First-principles data

Crystal, Symmetry, Method, Result
Ca4AuIn, "P2_1/m, #11", r²SCAN, 5d-projected electron count per Au site in the occupied bands 9.9; centroid of the occupied Au 5d PDOS (EF = 0) -4.80 eV; 5s-projected electron count per In site in the occupied bands 1.7; centroid of the occupied In 5s PDOS (EF = 0) -5.10 eV; 5p-projected electron count per In site in the occupied bands 3.6; centroid of the occupied In 5p PDOS (EF = 0) -1.05 eV
ScMoB4, "P6/mmm, #191", r²SCAN, 3d-projected electron count per Sc site in the occupied bands 2.0; centroid of the occupied Sc 3d PDOS (EF = 0) -3.37 eV; 4d-projected electron count per Mo site in the occupied bands 5.0; centroid of the occupied Mo 4d PDOS (EF = 0) -4.36 eV; 2p-projected electron count per B site in the occupied bands 2.5; centroid of the occupied B 2p PDOS (EF = 0) -5.55 eV
KSeF5, Pnma, r²SCAN, 3p-projected electron count per K site in the occupied bands 6.0; DOS-weighted average of E − E_VBM over occupied K 3p states -10.17 eV; 4p-projected electron count per Se site in the occupied bands 1.7; DOS-weighted average of E − E_VBM over occupied Se 4p states -5.47 eV; 2p-projected electron count per F site in the occupied bands 5.5; DOS-weighted average of E − E_VBM over occupied F 2p states -2.82 eV
Hf3SiO8, I-42m, r²SCAN, 5d-projected electron count per Hf site in the occupied bands 1.7; DOS-weighted average of E − E_VBM over occupied Hf 5d states -3.49 eV; 3p-projected electron count per Si site in the occupied bands 0.8; DOS-weighted average of E − E_VBM over occupied Si 3p states -4.48 eV; 2p-projected electron count per O site in the occupied bands 5.0; DOS-weighted average of E − E_VBM over occupied O 2p states -2.63 eV
AcNi3Cu2, "P6/mmm, #191", r²SCAN, 3d-projected electron count per Cu site in the occupied bands 9.7; centroid of the occupied Cu 3d PDOS (EF = 0) -3.25 eV
C14H26MgO20S2, "P-1, #2", r²SCAN+rVV10, 3p-projected electron count per S site in the occupied bands 1.5; DOS-weighted average of E − E_VBM over occupied S 3p states -7.22 eV
RbK2Bi, "P-6m2, #187", r²SCAN+rVV10, 6p-projected electron count per Bi site in the occupied bands 4.7; DOS-weighted average of E − E_VBM over occupied Bi 6p states -0.37 eV
Sc3Zn, "P6_3/mmc, #194", r²SCAN, 3d-projected electron count per Sc site in the occupied bands 2.0; centroid of the occupied Sc 3d PDOS (EF = 0) -1.05 eV; 3d-projected electron count per Zn site in the occupied bands 9.9; centroid of the occupied Zn 3d PDOS (EF = 0) -6.78 eV
MoMn3Pd12, "P4/mmm, #123", r²SCAN, 4d-projected electron count per Mo site in the occupied bands 5.0; centroid of the occupied Mo 4d PDOS (EF = 0) -3.12 eV; 3d-projected electron count per Mn site in the occupied bands 5.4; centroid of the occupied Mn 3d PDOS (EF = 0) -2.91 eV; 4d-projected electron count per Pd site in the occupied bands 9.3; centroid of the occupied Pd 4d PDOS (EF = 0) -2.87 eV
Au5GeSb4, "I4/mmm, #139", r²SCAN, 5s-projected electron count per Sb site in the occupied bands 1.8; centroid of the occupied Sb 5s PDOS (EF = 0) -9.35 eV; 5p-projected electron count per Sb site in the occupied bands 3.4; centroid of the occupied Sb 5p PDOS (EF = 0) -3.55 eV
AgHgInBr4, C2/m, r²SCAN+rVV10, 4d-projected electron count per Ag site in the occupied bands 9.9; DOS-weighted average of E − E_VBM over occupied Ag 4d states -2.83 eV; 5d-projected electron count per Hg site in the occupied bands 10; DOS-weighted average of E − E_VBM over occupied Hg 5d states -5.55 eV; 5s-projected electron count per In site in the occupied bands 0.9; DOS-weighted average of E − E_VBM over occupied In 5s states -6.78 eV
Pt3CuB, "R-3m, #166", r²SCAN, 5d-projected electron count per Pt site in the occupied bands 8.9; centroid of the occupied Pt 5d PDOS (EF = 0) -3.66 eV; 3d-projected electron count per Cu site in the occupied bands 9.8; centroid of the occupied Cu 3d PDOS (EF = 0) -1.94 eV; 2p-projected electron count per B site in the occupied bands 2.4; centroid of the occupied B 2p PDOS (EF = 0) -5.59 eV
Ti2Ni2IrCuAl2, "P-4m2, #115", r²SCAN, 3d-projected electron count per Ti site in the occupied bands 2.9; centroid of the occupied Ti 3d PDOS (EF = 0) -2.68 eV; 3d-projected electron count per Ni site in the occupied bands 8.9; centroid of the occupied Ni 3d PDOS (EF = 0) -2.37 eV; 5d-projected electron count per Ir site in the occupied bands 8.1; centroid of the occupied Ir 5d PDOS (EF = 0) -3.82 eV
Ca2Pd4AgSn3, "P-4m2, #115", r²SCAN, 4d-projected electron count per Pd site in the occupied bands 9.4; centroid of the occupied Pd 4d PDOS (EF = 0) -3.20 eV; 4d-projected electron count per Ag site in the occupied bands 9.8; centroid of the occupied Ag 4d PDOS (EF = 0) -4.83 eV; 5s-projected electron count per Sn site in the occupied bands 1.5; centroid of the occupied Sn 5s PDOS (EF = 0) -7.66 eV
SrPt2InSn, "P4/nmm, #129", r²SCAN, 5s-projected electron count per Sn site in the occupied bands 1.5; centroid of the occupied Sn 5s PDOS (EF = 0) -7.91 eV; 5p-projected electron count per Sn site in the occupied bands 2.9; centroid of the occupied Sn 5p PDOS (EF = 0) -3.45 eV
La2Cu4GaGe3, "P-4m2, #115", r²SCAN, 5d-projected electron count per La site in the occupied bands 2.3; centroid of the occupied La 5d PDOS (EF = 0) -2.57 eV; 4f-projected electron count per La site in the occupied bands 0.2; centroid of the occupied La 4f PDOS (EF = 0) -1.86 eV; 3d-projected electron count per Cu site in the occupied bands 9.7; centroid of the occupied Cu 3d PDOS (EF = 0) -3.39 eV
CaCu4Al2, "I4/mmm, #139", r²SCAN, 3d-projected electron count per Cu site in the occupied bands 9.8; centroid of the occupied Cu 3d PDOS (EF = 0) -3.34 eV; 3p-projected electron count per Al site in the occupied bands 2.9; centroid of the occupied Al 3p PDOS (EF = 0) -3.53 eV
Mg3Ni4In2, "P-3m1, #164", r²SCAN, 3d-projected electron count per Ni site in the occupied bands 9.1; centroid of the occupied Ni 3d PDOS (EF = 0) -1.61 eV; 5s-projected electron count per In site in the occupied bands 1.4; centroid of the occupied In 5s PDOS (EF = 0) -6.47 eV; 5p-projected electron count per In site in the occupied bands 3.1; centroid of the occupied In 5p PDOS (EF = 0) -3.35 eV
K3SrAc2O6, C2/m, r²SCAN, 2p-projected electron count per O site in the occupied bands 5.0; centroid of the occupied O 2p PDOS (EF = 0) -1.09 eV
Hg6As2Br2Cl, "P-1, #2", r²SCAN+rVV10, 4p-projected electron count per Br site in the occupied bands 5.6; centroid of the occupied Br 4p PDOS (EF = 0) -3.24 eV; 3p-projected electron count per Cl site in the occupied bands 5.7; centroid of the occupied Cl 3p PDOS (EF = 0) -2.87 eV
C24H30Fe4O14, "P-1, #2", r²SCAN+rVV10, 2p-projected electron count per O site in the occupied bands 4.8; DOS-weighted average of E − E_VBM over occupied O 2p states -5.26 eV
Y4CSe, "P2/m, #10", r²SCAN, 4d-projected electron count per Y site in the occupied bands 2.0; centroid of the occupied Y 4d PDOS (EF = 0) -1.98 eV; 2p-projected electron count per C site in the occupied bands 3.4; centroid of the occupied C 2p PDOS (EF = 0) -2.35 eV; 4p-projected electron count per Se site in the occupied bands 4.5; centroid of the occupied Se 4p PDOS (EF = 0) -4.81 eV
Sr2LaSi6, P6/mmm, r²SCAN, 5d-projected electron count per La site in the occupied bands 2.4; centroid of the occupied La 5d PDOS (EF = 0) -2.29 eV; 4f-projected electron count per La site in the occupied bands 0.2; centroid of the occupied La 4f PDOS (EF = 0) -1.24 eV; 3p-projected electron count per Si site in the occupied bands 3.1; centroid of the occupied Si 3p PDOS (EF = 0) -3.78 eV
ZrCoIrZn, "F-43m, #216", r²SCAN, 4d-projected electron count per Zr site in the occupied bands 3.3; centroid of the occupied Zr 4d PDOS (EF = 0) -2.73 eV; 3d-projected electron count per Co site in the occupied bands 7.9; centroid of the occupied Co 3d PDOS (EF = 0) -1.75 eV; 5d-projected electron count per Ir site in the occupied bands 8.2; centroid of the occupied Ir 5d PDOS (EF = 0) -2.79 eV
Ti3TcZn2, "P4/mmm, #123", r²SCAN, 3d-projected electron count per Ti site in the occupied bands 3.0; centroid of the occupied Ti 3d PDOS (EF = 0) -1.67 eV; 4d-projected electron count per Tc site in the occupied bands 6.3; centroid of the occupied Tc 4d PDOS (EF = 0) -2.31 eV; 3d-projected electron count per Zn site in the occupied bands 9.9; centroid of the occupied Zn 3d PDOS (EF = 0) -7.25 eV
Sr2Ag15Zn2, "R-3m, #166", r²SCAN, 4d-projected electron count per Ag site in the occupied bands 9.9; centroid of the occupied Ag 4d PDOS (EF = 0) -4.89 eV; 3d-projected electron count per Zn site in the occupied bands 10; centroid of the occupied Zn 3d PDOS (EF = 0) -7.54 eV
LaYCu2As4, P4mm, r²SCAN, 5d-projected electron count per La site in the occupied bands 2.2; 4f-projected electron count per La site in the occupied bands 0.2; centroid of the occupied La 4f PDOS (EF = 0) -1.73 eV; 4d-projected electron count per Y site in the occupied bands 2.1; 3d-projected electron count per Cu site in the occupied bands 9.7; centroid of the occupied Cu 3d PDOS (EF = 0) -2.96 eV
MnFe2Rh, "I-4m2, #119", r²SCAN, 3d-projected electron count per Mn site in the occupied bands 5.5; centroid of the occupied Mn 3d PDOS (EF = 0) -3.37 eV; 3d-projected electron count per Fe site in the occupied bands 6.7; centroid of the occupied Fe 3d PDOS (EF = 0) -2.96 eV; 4d-projected electron count per Rh site in the occupied bands 8.4; centroid of the occupied Rh 4d PDOS (EF = 0) -3.11 eV
La3ScO, Pm-3m, r²SCAN+rVV10, 5d-projected electron count per La site in the occupied bands 2.2; centroid of the occupied La 5d PDOS (EF = 0) -1.14 eV; 4f-projected electron count per La site in the occupied bands 0.1; centroid of the occupied La 4f PDOS (EF = 0) -1.85 eV; 3d-projected electron count per Sc site in the occupied bands 1.5; centroid of the occupied Sc 3d PDOS (EF = 0) -0.61 eV
Pd12PtAg3, "P4/mmm, #123", r²SCAN, 4d-projected electron count per Pd site in the occupied bands 9.3; centroid of the occupied Pd 4d PDOS (EF = 0) -2.37 eV; 5d-projected electron count per Pt site in the occupied bands 9.0; centroid of the occupied Pt 5d PDOS (EF = 0) -2.96 eV; 4d-projected electron count per Ag site in the occupied bands 9.8; centroid of the occupied Ag 4d PDOS (EF = 0) -4.23 eV
Pd3Te2Se6, "R-3, #148", r²SCAN, 4p-projected electron count per Se site in the occupied bands 4.2; centroid of the occupied Se 4p PDOS (EF = 0) -3.68 eV
V6FeRu, "Cmmm, #65", r²SCAN, 3d-projected electron count per V site in the occupied bands 4.0; centroid of the occupied V 3d PDOS (EF = 0) -1.74 eV; 3d-projected electron count per Fe site in the occupied bands 6.8; centroid of the occupied Fe 3d PDOS (EF = 0) -2.30 eV; 4d-projected electron count per Ru site in the occupied bands 7.3; centroid of the occupied Ru 4d PDOS (EF = 0) -3.40 eV